{"formula": "LaPd₃Al₂", "sg": "P6/mmm, #191", "xc": "r2SCAN", "unscreened plasma energy of free electrons [eV]": 5.14, "least unscreened plasma energy over polarisations [eV]": 3.64, "lowest plasmon [eV]": 12.03, "plasmonic quality −ε1/ε2 at 633 nm": 0.42, "sunlight absorbed by an opaque piece [%]": 39, "daylight through a 10 nm film [%]": 38}
{"formula": "InSn2", "sg": "C2/m", "xc": "r2SCAN", "unscreened plasma energy of free electrons [eV]": 9.83, "least unscreened plasma energy over polarisations [eV]": 9.12, "lowest plasmon [eV]": 12.45, "plasmonic quality −ε1/ε2 at 633 nm": 1.7, "sunlight absorbed by an opaque piece [%]": 12, "daylight through a 10 nm film [%]": 11}
{"formula": "Ba₂MgIn₄Al₃", "sg": "P4̄m2, #115", "xc": "r2SCAN", "unscreened plasma energy of free electrons [eV]": 3.60, "least unscreened plasma energy over polarisations [eV]": 1.84, "lowest plasmon [eV]": 11.04, "sunlight absorbed by an opaque piece [%]": 41, "daylight through a 10 nm film [%]": 17, "width of hyperbolic range [eV]": 0.00}
{"formula": "Li₄NiCuGa₂", "sg": "P4̄m2, #115", "xc": "r2SCAN", "unscreened plasma energy of free electrons [eV]": 6.62, "least unscreened plasma energy over polarisations [eV]": 6.23, "lowest plasmon [eV]": 13.77, "plasmonic quality −ε1/ε2 at 633 nm": 1.2, "sunlight absorbed by an opaque piece [%]": 22, "daylight through a 10 nm film [%]": 39}
{"formula": "Sr₂Pd₆Ge", "sg": "P3̄m1, #164", "xc": "r2SCAN", "unscreened plasma energy of free electrons [eV]": 4.21, "least unscreened plasma energy over polarisations [eV]": 3.37, "lowest plasmon [eV]": 23.65, "plasmonic quality −ε1/ε2 at 633 nm": 0.05, "sunlight absorbed by an opaque piece [%]": 44, "daylight through a 10 nm film [%]": 29}
{"formula": "Ca₃Ni₃Ga", "sg": "Cmcm, #63", "xc": "r2SCAN", "unscreened plasma energy of free electrons [eV]": 3.28, "least unscreened plasma energy over polarisations [eV]": 2.15, "lowest plasmon [eV]": 11.44, "plasmonic quality −ε1/ε2 at 633 nm": 0.37, "sunlight absorbed by an opaque piece [%]": 40, "daylight through a 10 nm film [%]": 34}
{"formula": "PdCuZn₂", "sg": "P4/mmm, #123", "xc": "r2SCAN", "unscreened plasma energy of free electrons [eV]": 8.19, "least unscreened plasma energy over polarisations [eV]": 7.86, "lowest plasmon [eV]": 10.48, "plasmonic quality −ε1/ε2 at 633 nm": 2.4, "sunlight absorbed by an opaque piece [%]": 22, "daylight through a 10 nm film [%]": 54}
{"formula": "Ca₂Rh₃PdGe₄", "sg": "P4̄m2, #115", "xc": "r2SCAN", "unscreened plasma energy of free electrons [eV]": 4.04, "least unscreened plasma energy over polarisations [eV]": 2.95, "lowest plasmon [eV]": 14.91, "plasmonic quality −ε1/ε2 at 633 nm": 1.1, "sunlight absorbed by an opaque piece [%]": 34, "daylight through a 10 nm film [%]": 42}
{"formula": "Sr₂Cu₃Ge₅", "sg": "Ibam, #72", "xc": "r2SCAN", "unscreened plasma energy of free electrons [eV]": 3.91, "least unscreened plasma energy over polarisations [eV]": 3.14, "lowest plasmon [eV]": 13.93, "plasmonic quality −ε1/ε2 at 633 nm": 0.03, "sunlight absorbed by an opaque piece [%]": 41, "daylight through a 10 nm film [%]": 28}
{"formula": "Y₆As₃TeSe₂", "sg": "C2/m, #12", "xc": "r2SCAN+rVV10", "unscreened plasma energy of free electrons [eV]": 4.14, "least unscreened plasma energy over polarisations [eV]": 3.63, "lowest plasmon [eV]": 1.66, "width of clear window above plasmon [eV]": 0.33, "sunlight absorbed by an opaque piece [%]": 56, "daylight through a 10 nm film [%]": 70}
{"formula": "Y₃Mg₃IrPtCu", "sg": "P6̄, #174", "xc": "r2SCAN", "unscreened plasma energy of free electrons [eV]": 3.43, "least unscreened plasma energy over polarisations [eV]": 2.71, "lowest plasmon [eV]": 12.33, "plasmonic quality −ε1/ε2 at 633 nm": 0.34, "sunlight absorbed by an opaque piece [%]": 36, "daylight through a 10 nm film [%]": 27}
{"formula": "Sr₂Pt₆Ge₃", "sg": "P6̄2m, #189", "xc": "r2SCAN", "unscreened plasma energy of free electrons [eV]": 3.35, "least unscreened plasma energy over polarisations [eV]": 3.07, "lowest plasmon [eV]": 13.25, "sunlight absorbed by an opaque piece [%]": 45, "daylight through a 10 nm film [%]": 26, "width of hyperbolic range [eV]": 0.00}
{"formula": "CoNiZn2", "sg": "I4/mmm", "xc": "r2SCAN", "unscreened plasma energy of free electrons [eV]": 3.91, "least unscreened plasma energy over polarisations [eV]": 3.40, "lowest plasmon [eV]": 14.58, "plasmonic quality −ε1/ε2 at 633 nm": 0.44, "sunlight absorbed by an opaque piece [%]": 39, "daylight through a 10 nm film [%]": 29}
{"formula": "Sc₅Ga₃", "sg": "P6₃/mcm, #193", "xc": "r2SCAN", "unscreened plasma energy of free electrons [eV]": 1.82, "lowest plasmon [eV]": 14.04, "plasmonic quality −ε1/ε2 at 633 nm": 0.36, "sunlight absorbed by an opaque piece [%]": 46, "daylight through a 10 nm film [%]": 37, "width of hyperbolic range [eV]": 0.00}
{"formula": "MgRh₂Zn₂", "sg": "P4/mbm, #127", "xc": "r2SCAN", "unscreened plasma energy of free electrons [eV]": 3.13, "least unscreened plasma energy over polarisations [eV]": 2.70, "lowest plasmon [eV]": 15.08, "plasmonic quality −ε1/ε2 at 633 nm": 0.20, "sunlight absorbed by an opaque piece [%]": 41, "daylight through a 10 nm film [%]": 30}
{"formula": "SrPt₆Ga₄", "sg": "P6̄m2, #187", "xc": "r2SCAN", "unscreened plasma energy of free electrons [eV]": 3.79, "least unscreened plasma energy over polarisations [eV]": 3.33, "lowest plasmon [eV]": 12.49, "plasmonic quality −ε1/ε2 at 633 nm": 0.10, "sunlight absorbed by an opaque piece [%]": 41, "daylight through a 10 nm film [%]": 24}
{"formula": "Ag₃Al₄", "sg": "Imm2, #44", "xc": "r2SCAN", "unscreened plasma energy of free electrons [eV]": 7.64, "least unscreened plasma energy over polarisations [eV]": 7.20, "lowest plasmon [eV]": 13.90, "plasmonic quality −ε1/ε2 at 633 nm": 0.79, "sunlight absorbed by an opaque piece [%]": 19, "daylight through a 10 nm film [%]": 16}
{"formula": "ordered SrMg₀.₅Zn₁.₅In₂", "sg": "P4̄m2, #115", "xc": "r2SCAN", "unscreened plasma energy of free electrons [eV]": 5.40, "least unscreened plasma energy over polarisations [eV]": 4.88, "lowest plasmon [eV]": 11.15, "plasmonic quality −ε1/ε2 at 633 nm": 0.17, "sunlight absorbed by an opaque piece [%]": 38, "daylight through a 10 nm film [%]": 24}
{"formula": "HfFeNi₄", "sg": "F4̄3m, #216", "xc": "r2SCAN", "unscreened plasma energy of free electrons [eV]": 2.90, "lowest plasmon [eV]": 9.48, "plasmonic quality −ε1/ε2 at 633 nm": 0.56, "sunlight absorbed by an opaque piece [%]": 34, "daylight through a 10 nm film [%]": 24, "mean interband ε2 from 800 to 2500 nm": 67}
{"formula": "CaAu₂Si", "sg": "Cmcm, #63", "xc": "r2SCAN", "unscreened plasma energy of free electrons [eV]": 5.29, "least unscreened plasma energy over polarisations [eV]": 4.90, "lowest plasmon [eV]": 12.44, "plasmonic quality −ε1/ε2 at 633 nm": 0.37, "sunlight absorbed by an opaque piece [%]": 36, "daylight through a 10 nm film [%]": 39}
{"formula": "CaZr₄N₅", "sg": "Immm, #71", "xc": "r2SCAN", "unscreened plasma energy of free electrons [eV]": 5.89, "least unscreened plasma energy over polarisations [eV]": 4.58, "lowest plasmon [eV]": 2.41, "width of clear window above plasmon [eV]": 0.17, "plasmonic quality −ε1/ε2 at 633 nm": 3.0, "sunlight absorbed by an opaque piece [%]": 31}
{"formula": "InSn₂S₄", "sg": "Cmmm, #65", "xc": "r2SCAN", "unscreened plasma energy of free electrons [eV]": 3.77, "least unscreened plasma energy over polarisations [eV]": 3.60, "lowest plasmon [eV]": 1.19, "width of clear window above plasmon [eV]": 0.24, "sunlight absorbed by an opaque piece [%]": 62, "daylight through a 10 nm film [%]": 42}
{"formula": "CaIn₂Ga₄", "sg": "Cmcm, #63", "xc": "r2SCAN", "unscreened plasma energy of free electrons [eV]": 4.82, "least unscreened plasma energy over polarisations [eV]": 2.41, "lowest plasmon [eV]": 12.57, "plasmonic quality −ε1/ε2 at 633 nm": 0.12, "sunlight absorbed by an opaque piece [%]": 34, "daylight through a 10 nm film [%]": 12}
{"formula": "Y₆C₂O₃N", "sg": "C2/m, #12", "xc": "r2SCAN", "unscreened plasma energy of free electrons [eV]": 3.76, "least unscreened plasma energy over polarisations [eV]": 3.68, "lowest plasmon [eV]": 1.31, "width of clear window above plasmon [eV]": 0.18, "sunlight absorbed by an opaque piece [%]": 64, "daylight through a 10 nm film [%]": 63}